DFT results

* In2V2O7 [Cm, No. 8], (110) facet, O termination above V and, on the other side, O termination above O and V: r2SCAN+U mean specific surface energy 1.10 J/m², offset of occupied surface levels above the VB edge 0.29 eV, directionally averaged mean tensile surface stress f 0.1 N/m
* Cs2Mo3As3 [P-6m2, No. 187], (21-30) facet, CsAs (out of CsAs2) termination above CsAs (out of CsMoAs), CsMo, Mo (out of MoAs) and As and, on the other side, As termination above As (out of MoAs), Mo, Mo (out of CsMoAs), Cs, As (out of CsAs2) and Mo: r2SCAN+rVV10 mean specific surface energy 0.68 J/m², directionally averaged mean tensile surface stress f 0.1 N/m
* Mg2RhZn [Cmcm, No. 63], (001) facet, Mg2Rh termination above Zn and, on the other side, Zn termination above Mg2Rh: r²SCAN mean specific surface energy 1.20 J/m², directionally averaged mean tensile surface stress f 1.0 N/m
* Fe7Co [C2/m], (001) surface, ending in Fe over Fe and Co and, on the other side, ending in Fe over Fe, Fe, Fe, Fe and Co: r²SCAN mean specific surface energy 2.67 J/m², directionally averaged mean tensile surface stress f 2.9 N/m
* TiP2 [Pnma, No. 62], (001) facet, P termination above P and, on the other side, P termination above Ti: r²SCAN mean specific surface energy 1.27 J/m², directionally averaged mean tensile surface stress f 2.1 N/m
* Ta3GeN [Cmcm, No. 63], (001) facet, TaGe termination above Ta and, on the other side, Ta termination above N: r²SCAN mean specific surface energy 2.23 J/m², directionally averaged mean tensile surface stress f 4.6 N/m
* Ho2CdGe2 [P4/mbm], (100) surface, ending in Cd over Ge and, on the other side, ending in Ge over Ho: r²SCAN mean specific surface energy 1.18 J/m², directionally averaged mean tensile surface stress f 0.7 N/m
* Ag2CdSnTe2Se2 [Fmm2, No. 42], (010) facet, Ag2Te2 termination above CdSnSe2 and, on the other side, CdSnSe2 termination above Ag2Te2: r2SCAN+rVV10 mean specific surface energy 0.47 J/m², directionally averaged mean tensile surface stress f 0.9 N/m